We ran rVV10 on PdGa2S4 (space group C2/m) and found that its mean distance from the Pd site to its 6 nearest neighbours is 2.508 Å.